Compound, Symmetry, Theory, Result
MgCuIn4, I4/mcm, r²SCAN, shear modulus 24.5 GPa; Young's modulus 64.0 GPa; Poisson ratio 0.31; density 6.85 g/cm³; hydrostatic bulk modulus 55.0 GPa; universal anisotropy index 0.09
La4CoGa12, Im-3m, r²SCAN, mean Bader basin volume (La) 21.5 Å³; mean Bader basin volume (Co) 16.2 Å³; mean Bader basin volume (Ga) 20.4 Å³
Ba2EuCu3O7, Pmmm, r²SCAN, "electrons per atom (filled shells, Cu 3d) 9.2; band centre from the Fermi level (filled shells, Cu 3d) -2.75 eV; electrons per atom (filled shells, O 2p) 5.1; band centre from the Fermi level (filled shells, O 2p) -2.62 eV"
Zr9Mo4Co, P6_3/mmc, r²SCAN, calculated band gap 0.00 eV
Nb2PtSe4S2, C2/m, r²SCAN+rVV10, elastic constant (C44) 22.3 GPa; elastic constant (C55) 15.9 GPa; elastic constant (C66) 12.2 GPa; elastic constant (C15) 5.0 GPa; elastic constant (C25) 2.3 GPa; elastic constant (C35) 12.9 GPa
Hf2AlGe, P2_1/m, r²SCAN, "electrons per atom (filled shells, Ge 4p) 3.0; band centre from the Fermi level (filled shells, Ge 4p) -3.64 eV"
La6NiRu2Cl3, C2/m, r²SCAN+rVV10, resistivity times mean free path along worst axis 397 ×10⁻¹⁶ Ω m²
Zr2TaB6, P6/mmm, r²SCAN, interband ε2 (0.5 eV) 29; interband ε2 (0.75 eV) 25; interband ε2 (1 eV) 19; interband ε2 (1.25 eV) 18; interband ε2 (1.5 eV) 15; interband ε2 (2 eV) 14
Pd6AuIn, C2/m, r²SCAN, unscreened plasma energy of free electrons 5.03 eV; least unscreened plasma energy over polarisations 4.59 eV; plasmonic quality −ε1/ε2 at 633 nm 0.53; sunlight absorbed by an opaque piece 34 %; daylight through a 10 nm film 27 %; width of hyperbolic range 0.00 eV
Sr3GdCoO6, R-3c, r²SCAN+U, nearest neighbours (Co–O) 2.00 Å; nearest neighbours (Gd–O) 2.28 Å; nearest neighbours (Sr–O) 2.58 Å
inverse weberite MnFeF5·2H2O, -, r²SCAN+U shifted to the HSE06 gap, refractive index at long wavelengths 1.55; electronic permittivity 2.41; refractive index at 589 nm 1.62; birefringence at long wavelengths 0.045; birefringence at 589 nm 0.090; onset of direct absorption at 1 per μm 2.67 eV
CsPbMn2Cl8, P-3, r²SCAN+U+rVV10 shifted to the HSE06 gap, refractive index at 589 nm (across c) 1.65; refractive index at 589 nm (along c) 1.94
C8H12BiCu2I5N4, P-1, r²SCAN+rVV10, "electrons per atom (filled shells, C 2p) 2.7; band centre from the valence band top (filled shells, C 2p) -6.45 eV; electrons per atom (filled shells, N 2p) 3.7; band centre from the valence band top (filled shells, N 2p) -5.28 eV; electrons per atom (filled shells, H 1s) 0.6; band centre from the valence band top (filled shells, H 1s) -6.66 eV"
Ca6Ag5Zn, Cmmm, r²SCAN, interband ε2 (3 eV) 4.6; interband ε2 (5 eV) 2.9
Rb2GeTe3O12, R-3m, r²SCAN, nearest neighbours (Te–O) 1.87 Å; nearest neighbours (Ge–O) 1.88 Å; nearest neighbours (Rb–O) 3.01 Å
Mn2OF3, Imma, r²SCAN+U, net moment 1.50 μB/atom
SrMn2S4, Fdd2, r²SCAN, mean Bader charge (Sr) 1.56 e; mean Bader charge (Mn) 1.30 e; mean Bader charge (S) -1.04 e
AgPuO3, Pnma, r²SCAN+U, energy of formation -2.12 eV/atom
ZnMnSe2, P3m1, r²SCAN, calculated band gap 1.88 eV
matlockite-type BaBrF, P4/nmm, r²SCAN+rVV10, distance to the next valence band 0.00 eV
C4H8N16O2, P-1, r²SCAN+rVV10, hole mass (at 23° from [011]) 3.4 m_e; hole mass (at 15° from [01−1]) 12 m_e
AcCuOsO6, P1, r²SCAN, "sizes of spin moments (with spin-orbit coupling, Cu) 0.56 μB; sizes of spin moments (with spin-orbit coupling, Os) 0.32 μB"
CH7ClCuN2O6, Pnma, r²SCAN+U+rVV10, mean spins with what they induce (Cu) 1 μB
Tl3Au2Br7, I4/mmm, r²SCAN+rVV10, "electrons per atom (filled shells, Tl 6s) 2.0; band centre from the Fermi level (filled shells, Tl 6s) -4.62 eV; electrons per atom (filled shells, Tl 6p) 0.7; electrons per atom (filled shells, Au 5d) 9.5; band centre from the Fermi level (filled shells, Au 5d) -4.00 eV; electrons per atom (filled shells, Br 4p) 5.3"
HfCoNiAl, F-43m, r²SCAN, "electrons per atom (filled shells, Al 3p) 2.6; band centre from the Fermi level (filled shells, Al 3p) -3.43 eV"
BaAl3Br12, R3c, r²SCAN+rVV10, net moment 0.06 μB/atom
Pd13Tl9, P-3m1, r²SCAN, nearest neighbours (Pd–Tl) 2.73 Å
BaSr3Pd, Cmc2_1, r²SCAN+rVV10, log moment slope with log volume -0.52; hydrostatic bulk modulus 14.8 GPa
K2AgMnBr5, Cmc21, r²SCAN+U+rVV10, "electrons per atom (filled shells, Br 4p) 5.6; band centre from the valence band top (filled shells, Br 4p) -1.79 eV"
KCmGeS4, P2_1, r²SCAN+rVV10, calculated band gap 2.74 eV
MnCo3Si4, R3, r²SCAN, nearest neighbours (Mn–Si) 2.25 Å; nearest neighbours (Co–Si) 2.28 Å
SrMg2Ag4, I4/mmm, r²SCAN, resistivity times mean free path along worst axis 15.5 ×10⁻¹⁶ Ω m²